Crystal, Space group, Functional, Conduction-electron plasma energy [eV]
Ba2Ag3In, Cm, "r²SCAN, from the optical spectrum", 2.39
CuCo6Y12, "Im-3, no. 204", "r²SCAN, from the optical spectrum", 1.47